crystal, case, method, remark, result
SiH2OH/Ru(10-15), -, rev-vdW-DF2, "a bond is so stretched that an adsorbate may be little more than its pieces; some starts fell apart, so it may be short-lived", net adsorbate charge (Bader partitioning of the electron density) 0.17 e; change in work function due to adsorption of one adsorbate per 1.35 nm² -0.13 eV; harmonic ν_max of the adsorbate 3715 cm^-1
WCl5 on an amorphous HfO2 film surface with [OH] = 6.7 nm⁻², "adsorbed without dissociation, 0.84/nm²", r2SCAN+rVV10, "one small patch, and a learned potential made the glass; a bond of the surface opens", Bader net charge on the adsorbed molecule or its fragments -0.48 e; vacuum-level change caused by the adsorbate 0.87 eV; absolute Hirshfeld spin moment of the adsorbate 1.01 μ_B